Calculated properties

Compound, Space group, Case, Functional, Result, experimental value
RuAsTe, P2_1/c, -, r2SCAN meta-GGA, formation energy of the most stable exchange antisite pair 0.60 eV, -
TiNb2Te6, C2/m, -, rev-vdW-DF2, calculated density 7.01 g/cm^3; energy relative to the most stable decomposition products 25 meV per atom; Fermi-level density of states 0.69 per eV per atom, -
AuAgS, P2_1/m, -, r2SCAN meta-GGA, calculated density 8.16 g/cm^3; energy relative to the most stable decomposition products 52 meV per atom; cohesive energy (E_coh) 3.18 eV/atom, AuAgS (petrovskaite): density 9.44 g/cm³ (X-ray density)
Zr8Ge7TcO32, C2, -, HSE06 hybrid DFT, calculated bandgap 3.0 eV, -
Ga7Cu5Sc, Imm2, -, r2SCAN meta-GGA, magnetization M 0.0 μB/atom, -
SnAu2Y2, P4_2/mnm, -, r2SCAN+rVV10, compression modulus 90 GPa, -
trigonal lanthanum scandium borate, -, -, r2SCAN meta-GGA, compression modulus 160 GPa, -
Ni2Zr, Fd-3m, "neutral Ni vacancy, Ni-rich", r2SCAN meta-GGA, formation enthalpy 2.6 eV, -